{"formula": "antiperovskite Rb3OBr", "xc": "r2SCAN+rVV10", "calculated density [g/cm3]": 3.66, "decomposition energy ΔEd (compound minus competing phases) [meV atom⁻¹]": 20, "E_coh per atom [eV atom⁻¹]": 2.82}
{"formula": "barium nickel oxide (BaNiO2)", "sg": "Cmcm, #63", "xc": "r2SCAN meta-GGA", "heat of formation [eV atom⁻¹]": -2.0}
{"formula": "In3Sn4P3S4", "sg": "R3m, #160", "xc": "r2SCAN+rVV10", "heat of formation [eV atom⁻¹]": -0.4}
{"formula": "Zr5SnSb3", "sg": "P63/mcm", "xc": "r2SCAN meta-GGA", "net spin moment [Bohr magnetons per atom]": 0.0}
{"formula": "K2NaPO4", "sg": "I-4", "case": "gap: G0W0", "xc": "the Bethe-Salpeter equation (on r2SCAN's bands, from G0W0's gap)", "calculated excitation energy of the lowest bright exciton (using the G0W0 quasiparticle gap) [eV]": 7.49}
{"formula": "AlWO3F3", "sg": "R3, #146", "xc": "HSE06 hybrid DFT", "calculated energy gap [eV]": 5.5}
{"formula": "samarium oxybromide (SmOBr)", "sg": "P4/nmm, #129", "xc": "HSE06 hybrid DFT", "remark": "4f levels left out", "calculated smallest direct gap [eV]": 5.59}
{"formula": "Mg3Pd2AuH3", "sg": "Pmmm", "xc": "r2SCAN, quasi-harmonic to first order", "average linear CTE at room temperature (r2SCAN) [ppm/K]": 22.7, "mode-averaged Grüneisen parameter at room temperature calculated with the r²SCAN functional": 2.24}